Calculated properties

Within HISS, ScHgGaAl (space group Pmmm, no. 47) is found to have an average volume per atom of 18.4 Å^3/atom. LaHTe₂ (space group P2₁/m, no. 11) was studied in SevenNet-0 (machine-learned potential) (remark: doubtful: it relaxed to a cell whose proportions differ from the given one's by over 8%), where its enthalpy of formation equals -0.90 eV/atom. Ga₄PAs₂Sb (space group I4̄, no. 82) was studied in DFT (PBEsol), where its elastic modulus C13 equals 48.17 GPa, its elastic modulus C33 equals 106.2 GPa, its elastic modulus C44 equals 52.33 GPa, its polycrystalline Poisson's ratio ν (Hill average) equals 0.245, its empirical Vickers hardness estimate equals 6.259 GPa and its aggregate compressional wave velocity VP equals 4.872 km s⁻¹. Within HSE06 hybrid DFT, ScPb (space group P2₁/m, no. 11) is found to have a near-Fermi-level density of states (DOS, window half-width ≈ 0.4 eV) of 0.485 states/eV per atom. Ru₄PtNi (space group Cmmm, no. 65) was studied in HSE06 hybrid DFT (remark: without LO-TO splitting), where its highest phonon wavenumber at q = 0 (without LO–TO splitting) equals 279 cm-1. Within DFT-LDA, SiGe (space group P-6m2) (at 6 GPa) is found to have an average volume per atom of 19.7 Å^3/atom. ordered Ni₄Sn₀.₅Ge₀.₅ (space group C2/m, no. 12) (cell parameters taken from Pd₈SnGe) was studied in HSE06 hybrid DFT, where its near-Fermi-level density of states (DOS, window half-width ≈ 0.2 eV) equals 0.389 states/eV per atom, its spin polarisation in the vicinity of the Fermi level equals -14.75 % and its maximum site-projected spin moment equals 1.013 μB. Within HSE06 hybrid DFT, LiYS2 (space group I41/amd) (+1.6% biaxial strain in the (001) plane) is found to have a calculated minimum direct band gap of 2.944 eV. ordered Hf₀.₅Zr₁.₅Cu (space group P4mm, no. 99) (cell parameters taken from HfZr₃Au₂) was studied in HSE06 hybrid DFT, where its calculated band gap equals 0.00 eV. Within r2SCAN meta-GGA, Cd₂Si₂P₃Sb (space group C2, no. 5) (cell parameters taken from Cd₂Si₂P₃As) (remark: doubtful) is found to have a mean electronic dielectric constant ε∞ of 10.82 and a static refractive index n(0) averaged over directions of 3.289. Rb₂AsPS₄ (space group P1, no. 1) was studied in DFT-LDA, where its compression modulus equals 17 GPa. Within r2SCAN meta-GGA, Al₂InGaPSb₃ (space group Amm2, no. 38) is found to have a mass density of 4.650 g cm⁻³, an average nearest-neighbor distance of 2.583 Å, a unit-cell parameter a of 4.313 Å, a unit-cell parameter b of 8.632 Å, a unit-cell edge length c of 12.18 Å and a mean In–neighbor distance (4 nearest neighbors) of 2.732 Å.